crystal  symmetry  theory  result
Pb2CdSn2S5  R-3m, #166  DFT (LDA)  calculated band gap 0.0 eV
SrPt2Zn3  P6/mmm, #191  hybrid DFT (HSE06)  elastic constant C33 198.8 GPa; elastic constant C44 44.58 GPa; Poisson's ratio (Hill average) 0.308; longitudinal speed of sound in a polycrystal 3.907 km/s; transverse speed of sound in a polycrystal 2.056 km/s; elastic Debye temperature 257.8 K